## decomposition of surface-bound SiClCH3 to surface-bound CH3 and SiCl on silicon-terminated NbSi2(10-12)
rev-vdW-DF2 results
remark: not checked against measurements
reaction energy for separately adsorbed reactants and products: -0.55 eV

## bare W(110), reaction HfCp(NMe2)3 → C11H22HfN3* + H* (by C-H scission; HfCp(NMe2)3 = (cyclopentadienyl)tris(dimethylamido)hafnium) at a full inhibitor layer of methanesulfonic acid (bound by MeSO3H → CH3SO3* + ½ H2; 6.1 per nm²), less one molecule per cell,, 1.48 nm² cell
r²SCAN+rVV10 results
remark: not checked against measurements; a lower path may exist; the inhibitors move aside, over an unknown barrier
transition-state energy relative to the separated reactants: 1.63 eV
ΔE‡ (from the adsorbed state): 2.50 eV
ΔE$_{TS}$ = E$_{TS}$(with inhibitor) − E$_{TS}$(without inhibitor), best site on each surface: 4.84 eV